crystal & symmetry & case & functional & remark & CBM effective mass [mₑ] \\
\hline
TaNb$_2$AsO$_{10}$ & Pm & - & r2SCAN & - & 0.75 \\
CdBiSbTe4 & - & sheet & rSCAN & doubtful & 0.10 \\
YSbO$_4$ & I4$_1$/amd & - & LDA & - & 0.39 \\
Li$_4$PCl & R-3m & - & PBEsol & - & 0.31 \\